DFT results

* Sr2Ta2O7 (space group Cmc21): DFT (r2SCAN) magnetic moment 0.00 μB/atom
* Rh2Ir5Sn6Po2 (space group P-3m1): DFT (r2SCAN) calculated band gap 0.00 eV